With harmonic transition-state theory on optB88-vdW//rev-vdW-DF2, we obtain for the reaction cyclo[CCCHCHCH]* → CHCHCCCH* on Co/Si-terminated CoSi2(110) (remark: the same calculation in rev-vdW-DF2 missed its lab check on barriers; the surface itself rearranges; the barrier may be far too high, as the path may not begin at the reactant's lowest pose) a log10 of the forward rate constant in s⁻¹ (200 °C) of -7.4, a log10 of the forward rate constant in s⁻¹ (300 °C) of -3.7, a log10 of the forward rate constant in s⁻¹ (400 °C) of -1.1 and a log10 of the backward rate constant in s⁻¹ (300 °C) of 0.7.